[LAK on r2SCAN geometries] low-density amorphous InGaZnO4 (5.24 g/cm³), Zn atom (bonded to 3 O; to 4 O without the defect; 2.56 Å from the defect) at an O vacancy (charge 0; the missing O was bonded to 2 Ga and 1 Zn; nearest metals Ga at 1.6 Å, Ga at 1.7 Å, Zn at 2.6 Å, Ga at 3.3 Å and Zn at 3.5 Å) (remark: such values missed their lab check; a learned potential made the glass): ⁶⁷Zn NQCC (C_Q) = 45.2 MHz